Computed values

Crystal, Case, Functional, Remark, Nuclear quadrupole coupling constant C_Q of ¹⁷O [MHz]
a-InGaZnO4 at a low density of 5.24 g/cm³, "O atom (bonded to 1 In, 1 Ga and 1 Zn; 3.87 Å from the defect) at an O vacancy holding two H (charge +2; as one H on metal and a hydroxyl; the missing O was bonded to 2 Ga and 1 Zn; nearest metals Ga at 1.9 Å, Ga at 1.9 Å, Zn at 2.6 Å, In at 3.6 Å and Ga at 3.8 Å)", HSE06 on r²SCAN geometries, such values missed their lab check; a learned potential made the glass, 5.37